Simulation summary

- CoPdP in P4/nmm: the relaxation of a second structure type (r2SCAN) DFT bandgap difference (half-Heusler minus original structure) 0.00 eV, [V(half-Heusler) − V(initial)]/V(initial) 8.4 %